With DFT-r2SCAN, we obtain for H₆MnO₃F₃ (#160) a magnetic moment of 0.3 μB per atom.
Calculations on HfAlGe (#63) ((001)-plane biaxial strain: +1.5%, cell clamped out of plane) with LDA (VWN) yield a density of states within about 0.2 eV of the Fermi level of 0.433 states/eV per atom.
Calculations on BaPdBi₂ (#63) with PET-MAD-S 1.6 (machine-learned potential) (remark: without LO-TO splitting) yield a highest zone-center phonon of 144 cm⁻¹.
Calculations on Ni₅GaP (#123) ((100) biaxial strain, ε = +1%) with PBEsol+DMFT yield a calculated band gap of 0.0 eV.
Calculations on Mg2HgSe2Te (Cm) with PET-MAD-S 1.6 (machine-learned potential) yield a shear modulus (Hill average) of 14.80 GPa, a Young's modulus (Hill average) of 39.83 GPa, a Poisson's ratio (Hill average) of 0.345, a longitudinal speed of sound in a polycrystal of 3.541 km/s, a transverse speed of sound in a polycrystal of 1.721 km/s and an elastic Debye temperature of 186.1 K.
With PBEsol+SOC, we obtain for Ce₂MnRuSi₂ (#115) a density of states within about 0.2 eV of the Fermi level of 1.767 states/eV per atom.
Calculations on beta-Mn2V2O7 (C2/m) (-1.6% biaxial strain in the (001) plane) with DFT-r2SCAN yield a magnetic moment of 0.9 μB per atom.
Calculations on TlHF2 (P63/mmc) with DFT-PBEsol yield an elastic constant C13 of 22.71 GPa, an elastic constant C33 of 37.82 GPa, an elastic constant C44 of 2.26 GPa, a Poisson's ratio (Hill average) of 0.434 and a longitudinal speed of sound in a polycrystal of 2.343 km/s.